crystal, symmetry, case, method, remark, result
HfZrO4, Pc, "defect pair of an Al dopant on a Hf site and a N dopant on an O site, polar orthorhombic phase, Hf and Zr in alternate (001) planes, charge +3, spin 1/2, on the O site with 2 Hf and 1 Zr at a mean 2.11 Å, about C1 symmetry, nucleus: Zr with 7 O at 2.09 to 2.28 Å, 3.19 Å from the atom with the most spin", HSE06, the isotropic part is numerically unsure by about 3 MHz; the isotropic part lacks core polarization, isotropic hyperfine parameter a for zirconium-91 -8.77 MHz
amorphous In-Ga oxide (In:Ga = 1:2), -, "In atom (bonded to 6 O; 3.59 Å from the defect) at an O vacancy holding one H (charge +1; as H on metal; the missing O was bonded to 2 In and 1 Ga; nearest metals Ga at 1.9 Å, In at 2.7 Å, Ga at 3.0 Å, Ga at 3.2 Å and In at 3.2 Å)", r²SCAN, "not checked against measurements; a learned potential made the glass; without the cell's charged background, about 0.2 eV higher per unit of positive charge; with the core hole its sign may differ", initial-state chemical shift of the In 1s binding energy from its mean in the defect-free film -0.55 eV; initial-state In 1s core-level binding energy shift relative to the same atom in the defect-free structure -0.06 eV
IrAl3, P63/mmc, "Na3As-type, uniaxial tension along [2-1-10], other stress components relaxed", r²SCAN, past the first instability in r2SCAN, deformation energy ΔE at 20% strain in tension 257.0 meV atom⁻¹; deformation energy ΔE at 22.5% strain in tension 307.6 meV atom⁻¹; deformation energy ΔE at 25% strain in tension 357.5 meV atom⁻¹; deformation energy ΔE at 27.5% strain in tension 406.6 meV atom⁻¹
"Si(100)-(2×1), with one OH and one H on each dimer, and every OH on the same side of the row", -, "surface O atom (bonded to H and Si, and to Ga of the adsorbate; 0.1 Å below the adsorbate-free surface's top heavy atom) beside the adsorbed product of the step O-H* + GaMe3 → O-GaMe2* + CH4, coverage 0.85 per nm²", HSE06 ΔSCF on r2SCAN+rVV10 geometries, "its lab check passed, but had no case like this; the surface is metastable, as it has a lower form; the product may have lower forms", binding energy E_b of the oxygen 1s level with respect to the vacuum level of the surface without adsorbates (calibrated to one measured line) 537.38 eV
GaN, -, "defect pair of an As dopant on a N site and a Ca dopant on a Ga site, charge 0, spin 1/2, about C3v symmetry, nucleus: As with 3 Ga at 2.28 Å and 1 Ca at 2.63 Å, part of the defect and with the most spin", PBEsol on HSE06 geometries, -, ⁷⁵As NQCC 179 MHz; Voronoi atomic spin population ρ 0.492 electrons
rutile TiO2, P42/mnm, "vacancy of Ti, net spin 1 μB at charge -3 and 0 μB at charge -4", HSE06, one charge is never the lowest (negative U); an unsure charge correction; depends on the cell's size; the host also self-traps holes; such energies were too low in their lab check, vertical absorption energy for exciting a valence band electron to the defect at charge -3 1.91 eV
Co substituting for Al at the Σ5 (310)[001] symmetric tilt grain boundary in θ-CuAl2, -, solute coverage of 1.1 nm⁻², RPBE, not checked against measurements; may include another fault beside the boundary, "E_seg (best site, relative to the matching site in bulk CuAl2, negative if bound) -1.02 eV"
Ni2Al3, P-3m1, "vacancy-mediated Cu diffusion, substitutional on the Ni site, paired with V_Ni", r²SCAN, not checked against measurements, "E_b(solute–vacancy), with E_b > 0 for attraction 0.05 eV"
BiSbTe3, P2/m, "La on Sb's site, an ordered alloy", DD-RSH-CAM, this method missed its lab check, sole stable charge state 0.00 e
zircon-type ZrSiO4, -, "defect pair of an O monovacancy and a H interstitial defect, charge +1, atom: Zr with 7 O at 2.04 to 2.28 Å and 1 H at 2.34 Å, 2.3 Å from the defect", r²SCAN, the H fills the vacancy, ground-state Bader charge of Zr 2.70 e; shift in the QTAIM atomic charge of Zr from its value in the defect-free crystal -0.05 e
bare Mo(110), -, "N atom (bonded to 2 C and Hf) of intact adsorbed Hf(NEtMe)4, coverage 0.65 per nm²", RPBE ΔSCF on r2SCAN+rVV10 geometries, "not checked against measurements; the hole is probably overscreened in this small cell; a charge-transfer final state, so the main line may lie higher", "core-level N 1s binding-energy shift (relative to N bonded to 2 C and Hf in gaseous Hf(NEtMe)4, after adding the adsorbate-free surface's work function) -0.10 eV"
Au segregant at the Ti-terminated Ru(0001)/TiN(111) coincidence interface, -, "1 solute per 1.01 nm², 16:13 surface unit cell match, twist angle 13.9°, TiN strain 0.3% and 0.3%", r²SCAN, "this method missed its lab check; an idealized interface, with no sites tried inside the TiN; the conductor would break within itself first", "Rice-Wang change in work of separation per solute atom, solute on the TiN fracture surface (negative if embrittling) -1.28 eV; change in ideal work of separation per unit area on solute segregation, solute remaining on the TiN surface -0.20 J m⁻²"
Ga_B next to an adsorbed H atom in freestanding single-layer h-BN, -, -, rev-vdW-DF2, "depends on the cell's size; a lower bound, as the guest's own compounds aren't counted; not checked against measurements", "formation energy when neutral (B-rich, with Ga from solid Ga and H from H2 gas) 4.63 eV; formation energy when neutral (N-rich, with Ga from solid Ga and H from H2 gas) 2.08 eV"
the reaction CH3CH(CH3)OH* → CH3C(CH3)OH* + H* on Ir(111) precovered with 2.5 Me-amd per nm², -, "1.61 nm² cell, Me-amd: N,N'-dimethylacetamidinate", optB88-vdW//rev-vdW-DF2, the same calculation in rev-vdW-DF2 missed its lab check on clean surfaces' barriers; any barrier to entering the layer is left out, apparent activation energy relative to the gas-phase reactant 0.17 eV
"(110)-oriented GaP surface, otherwise free of adsorbates", -, "reaction AsH3(g) + CH3* → AsH2* + CH4(g) (exchange with a surface group; the molecule's H atom bonds to the surface group's C atom, and the rest of the molecule stays on the surface) at a surface Ga atom, a neighbouring P is H-terminated, 1.25 nm² supercell", r2SCAN+rVV10, not checked against measurements, "reaction barrier with respect to the adsorbed initial state 1.01 eV; transition-state energy relative to the separated reactants 0.20 eV; E_a,rev (from adsorbed products) 1.34 eV"
a-GeS2, -, "reaction S-S + CH3OH → S-OCH3 + H-S of one molecule with one S-S bond, at one 2.06 Å bond picked as typical, with the attacked S bonded to 1 S and 1 Ge, and the leaving S to 2 S at an angle of 107° to the bond, with the molecule beside it, before it reacts", r2SCAN+rVV10, a learned potential made the glass, net atomic charge on the attacked S (Bader) -0.31 e; atoms-in-molecules (AIM) net charge of the leaving sulfur 0.03 e; Bader effective charge of the O atom originating from the molecule -1.18 e; atoms-in-molecules (AIM) net charge of the transferred hydrogen 0.60 e
monoclinic HfO2, P21/c, "Sn on Hf's site next to interstitial Li, net spin 0 μB at charge +1 and 1 μB at charge 0", r²SCAN, one charge is never the lowest (negative U), total mass-weighted distortion ΔQ (+1/0) 2.15 amu^½ Å; peak atomic displacement for the +1/0 charge-state pair 0.23 Å
SiH2I2 adsorbed on the bare (111) facet of Pd, -, "coverage 0.95 per nm², reacted: split into SiH (on Pd), H (on Pd) and 2 × I (on Pd), 1 Si-H and 2 I-Si bonds opened", r2SCAN+rVV10, this method missed its lab check, adsorption energy of the reacted state relative to the gas-phase molecule (negative if exothermic) -5.53 eV
the reaction Hf(NH3)I* → Hf(NH3)* + I* on Hf/N-terminated HfN(100), -, -, RPBE//rev-vdW-DF2, this method puts whole depositions too far uphill, ΔE_r (each adsorbed species calculated separately) 0.45 eV
cleavage of the Zr–O bond by HF in water for the Zr(OH)3-OZr(OH)3 cluster model of ZrO2, -, "extra explicit waters: 4, etchant: 1 M, path: new group binds to the metal first", ωB97M-V/SMD//B3LYP-D4, "this method missed its lab check; includes the metal's uptake of water; the metal may hold too few waters; forms with a further bridge, which can be much lower, were left out", "INT3 ΔE_el vs. isolated reactants (bond intact, new non-water group bound to the metal) -173.5 kJ/mol; TS4 electronic energy relative to infinitely separated reactants (Zr-O bond scission) -164.1 kJ/mol; electronic energy of the exit-channel complex relative to the separated-reactant asymptote -187.1 kJ/mol"
β-Si3N4, P63/m, "Ga dopant on a Si site, neutral charge state with 1 unpaired electron", r²SCAN, sensitive to a small gap between the defect's levels, on-site spring constant k_min of gallium in the most compliant direction 15.9 eV/Å²; middle eigenvalue of the on-site force-constant matrix of Ga 25.3 eV/Å²; on-site IFC of Ga (stiffest axis) 29.7 eV/Å²
"layered hexagonal BeO doped with 41.7 cat% Zn, held flat", -, "fully relaxed Be28Zn20O48 supercell, one special quasi-random structure", r2SCAN+rVV10, -, effective coordination number (ECN) of Be 3.2; mean bond length at Be sites 1.616 Å; effective coordination number (ECN) of Zn 3.8; mean bond length at Zn sites 1.944 Å; effective coordination number (ECN) of O 2.5; mean bond length at O sites 1.661 Å
gaseous SbMe2(OSiMe3)⁻, -, "doublet, anion of: dimethyl(trimethylsiloxo)antimony", ωB97X-D3(BJ), the ion is at best metastable, Hirshfeld charge of the antimony atom 0.05 e; Hirshfeld charge per methyl ligand -0.19 e; sum of Hirshfeld atomic charges over the OSi(CH3)3 ligand -0.68 e; Hirshfeld spin population on the Sb atom 0.73; Hirshfeld spin population of each methyl group bound to the central atom 0.05; Hirshfeld spin population summed over the trimethylsilanolate ligand 0.17
protonolysis reaction Ru(OH)Cl3(g) + H2O(g) → Ru(OH)2Cl2(g) + HCl(g), -, -, CCSD(T)//ωB97X-D3(BJ), the same calculation in ωB97M-V missed its lab check on transition metals' reaction enthalpies, molar reaction enthalpy Δ_rH at T = 298 K 12.8 kJ/mol